When Si DB with Si_2O backbonding near the SiO₂/Si(001) interface (1.2 Å into the Si from interface 1, total charge 0, reaction: Si• + HCl → Si-Cl + H) is calculated with LC-ωPBE (remark: one path at one site in one model; the released atom ends up bonded, not free; an end point may not be fully relaxed; the path dips below its start; the path dips below its end; not checked against measurements), the ΔE = E_final − E_initial is -0.78 eV.